DFT results

PBEsol predicts that MgZn3S2Se2 [P3m1] (+3% uniaxial strain along [1-100]) has a mean transverse strain ε_trans of -0.891 %.
rev-vdW-DF2 gives GeBiSb3Te7 [No. 156] (-0.8% axial strain in the [1-100] direction) a mean transverse strain ε_trans of 0.250 %.
PBE+D3(BJ) gives Mo2S2SeTe [No. 156] (-2% axial strain in the [11-20] direction) a mean transverse strain ε_trans of 0.350 %.
PBEsol predicts that Ni3Co3FeMn [No. 99] (-1% axial strain in the [110] direction) has a mean transverse strain ε_trans of 0.235 %.